## reaction IrCp(CO)2* + O* → Ir(CO)2* + cyclo[CH(O)CHCHCHCH]* on Ir(211)
harmonic transition-state theory on optB88-vdW//rev-vdW-DF2 results
remark: the same calculation in rev-vdW-DF2 missed its lab check on barriers; a pose with a barely broken bond is lower; a much lower path may exist; only an estimate, as no saddle converged
log10 of the forward reaction rate per site in s⁻¹ at unit coverages and 200 °C: -13.1
log10 of the forward reaction rate per site in s⁻¹ at unit coverages and 300 °C: -8.5
log10 of the forward reaction rate per site in s⁻¹ at unit coverages and 400 °C: -5.3

## alpha-Al₂O₃, Si_Al
r²SCAN results
remark: this charge state isn't settled
QTAIM charge of the Si atom with the defect in the +1 charge state: 3.32 e
QTAIM charge of the Si atom with the defect in the -1 charge state: 1.57 e